When a neutral V_S center in CdS (cadmium monosulfide) (space group P6_3mc) (Wyckoff 2b, x = 1/3, y = 2/3, z = 0.44, under sulfur-rich conditions) is calculated with r2SCAN+rVV10, the defect formation energy without geometry optimisation is 3.78 eV and the net magnetic moment change Δμ is 0.0 Bohr magnetons.

When the (001) surface of Ca5SSe4 (space group Immm) (outermost layer half a plane of CaSe, subsurface CaSe, CaSe and CaS, from the bulk band edges) is calculated with r2SCAN+rVV10, the VBM depth below vacuum is 5.05 eV.

We ran HSE on the (10-10) surface of BaMgNiF6 (space group P-31c) (ending in Ni (out of MgNi) over half a plane of F, half a plane of F, Mg (out of MgNi) and Ba2F4, from the bulk band edges) and found that its VBM depth below vacuum is 7.67 eV.

We ran HSE on the (120) surface of wurtz-stannite Ag2CdS4Si (outermost layer Ag, subsurface S, Cd (out of CdS), S (out of CdS) and S, from the bulk band edges) and found that its VBM depth below vacuum is 6.02 eV.

We ran r²SCAN on the (20-1) surface of Co2Ga3La3 (space group C2/m) (outermost layer half a plane of La, subsurface LaGa) and found that its outward displacement of the outermost La atoms relative to the slab centre is -0.36 angstrom.

We ran r²SCAN on the (110) surface of Ni3Se2Te2V (space group Cmm2) (outermost layer Te, subsurface Se) and found that its work function Φ is 5.08 eV.

When an Al_Zn center in MgO2Zn (space group P3m1) is calculated with r2SCAN with HSE06 band edges, the (0/+1) thermodynamic transition level above the valence band edge is 3.46 eV and the (0/+1) thermodynamic transition level below the conduction band edge is 0.08 eV.

We ran r²SCAN on the (101) surface of Al8Fe4Hf (space group I4/mmm) (outermost layer Al, subsurface HfFe2Al2) and found that its work function Φ is 4.24 eV.

When Cu in dilute solid solution in AlB2Fe2 MAB phase is calculated with r²SCAN (remark: it replaces Al; with a chemical potential of -0.51 eV for the replaced atom), the E_sol relative to the pure solute element is 0.62 eV.

We ran r2SCAN+rVV10 on BrCuTe2 (space group P2_1/c) and found that its E_exf is 21.1 meV/Å^2, its layer exfoliation energy (ΔE_exf) is 110 meV/atom and its depth of the monolayer valence band maximum below the vacuum level is 5.27 eV.

When the (20-1) surface of V6O13 (space group C2/m) (ending in VO over 2 O and, on the other side, ending in O over O and V) is calculated with r²SCAN, the average surface formation energy is 0.99 J/m² and the average of the principal surface stresses (mean of both faces, tension positive) is 1.2 N/m.

We ran r²SCAN on the (001) surface of GaLaPt (space group Pnma) (outermost layer Ga, subsurface Pt) and found that its surface energy σ is 1.27 J/m².

When the (0001) surface of CSc3 (space group R-3m) (outermost layer half a plane of C, subsurface Sc) is calculated with r²SCAN, the work function Φ is 3.90 eV.

We ran r2SCAN+rVV10 on the (10-110) surface of Ba4CaS5 (space group R-3m) (outermost layer Ba4CaS5, subsurface Ba4CaS5) and found that its surface energy σ is 0.47 J/m².

We ran HSE on a V_Au center in MgAgAs-type AuScSn and found that its (-1/0) thermodynamic transition level above the valence band edge is 0.03 eV and its (-1/0) thermodynamic transition level below the conduction band edge is 0.28 eV.

When a chemically disordered alloy of Ga1.875Lu0.125O3 (space group C2/m) is calculated with r²SCAN, the mean separation between nearest-neighbor gallium and oxygen atoms is 1.94 angstrom and the mean separation between nearest-neighbor lutetium and oxygen atoms is 2.12 angstrom.

We ran r²SCAN on the (101) surface of cupric molybdate-III (outermost layer O, subsurface O) and found that its outward displacement of the outermost O atoms relative to the slab centre is 0.00 angstrom.

In the lab, YF3 (Pnma) shows a cohesive energy of 6.14 eV per atom (heats of formation). In the lab, YF3 (orthorhombic, Pnma) shows a density of 5 g/cm³. We ran r²SCAN on YF3 (yttrium(III) fluoride) (space group P-3c1) and found that its energy above the ground-state hull is 27 meV/atom, its atomization energy per atom is 6.15 eV/atom and its volumetric mass density is 5.28 g/cc.

We ran RPA+ on HSE06's orbitals on interstitial In (In_i) diffusion in ZnO (zinc monoxide) (3+ charge state) (remark: r2SCAN's barrier changed by +0.34 eV from the smaller supercell to the larger, so it may not be converged in the cell's size; this method missed its lab check) and found that its migration energy within the (0 0 1) plane is 1.52 eV.

We ran r²SCAN on the (10-10) surface of Hg3Sr (space group P6_3/mmc) (outermost layer Sr, subsurface Hg) and found that its surface energy σ is 0.50 J/m².

When palmierite-type Ba3Nb2O8 (space group R-3m) is calculated with r²SCAN, the energy above the ground-state hull is 24 meV/atom, the atomization energy per atom is 6.37 eV/atom and the volumetric mass density is 5.32 g/cc.

When a V_Zn center in AgInSe3Zn (space group Cm) (in the growth regime where the defect forms most readily) is calculated with r2SCAN+rVV10 with HSE06 band edges (remark: further charges may be stable), the formation energy (charge -1, Fermi level at VBM) is 1.29 eV and the formation energy (charge -2, Fermi level at VBM) is 1.81 eV.

We ran HSE on the (11-1) surface of Ag2S2SeTe (space group Cc) (outermost layer Ag0.5Se (out of AgSe), subsurface Ag, from the bulk band edges) and found that its VBM depth below vacuum is 5.86 eV.

When a V_Mg center in MgN2Zr (space group R-3m) is calculated with r2SCAN with HSE06 band edges (remark: further charges may be stable), the zero-phonon line for electron capture in charge state +4 is 1.06 eV and the Franck–Condon relaxation energy on electron trapping by the +4 charge state is 0.86 eV.